InGaZnO4 quenched into the amorphous state at 3 K ps⁻¹, O atom (bonded to 1 Ga and 2 Zn at 1.83 to 1.98 Å), melt-quench model no. 8, without defects by LAK on r²SCAN geometries (remark: such values missed their lab check; a learned potential made the glass) -> C_Q(¹⁷O) 5.24 MHz